First-principles data

r2SCAN ΔSCF on r2SCAN+rVV10 geometries run on hydroxylated monoclinic HfO2(-111), with 2.3 terminal OH and 2.3 bridging OH per nm², I atom (bonded to Hf, and to Hf of the surface; one of 3 alike) of intact adsorbed HfI4, coverage 0.76 per nm² (remark: not checked against measurements; at best metastable, as a reacted form is lower; a bond of the surface opens) finished: EB(I 3d5/2) − EB(I 3d5/2, I bonded to Hf in HfI4 gas) = -1.58 eV, I 3d5/2 CLS in the initial-state approximation, relative to I bonded to Hf in isolated HfI4 molecules = -0.53 eV, I 3d5/2 BE shift due to final-state effects, referenced to I bound to Hf in HfI4 vapor = -1.05 eV
RPBE ΔSCF on r2SCAN+rVV10 geometries run on O-covered Ir(111) (0.25 ML, fcc sites, 2×2), I atom (bonded to 3 Ir of the surface) of reacted SiH2I2 (split into HISi (on Ir and O), OH (with O from the slab, with no bond to the surface) and I (on Ir)), surface coverage 0.98 nm⁻² (remark: not checked against measurements; other products may be lower) finished: chemical shift of the iodine 3d5/2 binding energy relative to iodine bonded to silicon in SiH2I2 vapour, corrected by adding the work function of the adsorbate-free surface = -1.66 eV
r2SCAN ΔSCF on r2SCAN+rVV10 geometries run on p(2×2) asymmetric-dimer reconstruction of clean Si(100), I atom (bonded to Hf, and to Si of the surface; one of 2 alike) of intact adsorbed HfI4, surface coverage 0.85 nm⁻² (remark: not checked against measurements) finished: EB(I 3d5/2) − EB(I 3d5/2, I bonded to Hf in HfI4 gas) = -0.99 eV, I 3d5/2 CLS in the initial-state approximation, relative to I bonded to Hf in isolated HfI4 molecules = 0.86 eV, I 3d5/2 BE shift due to final-state effects, referenced to I bound to Hf in HfI4 vapor = -1.85 eV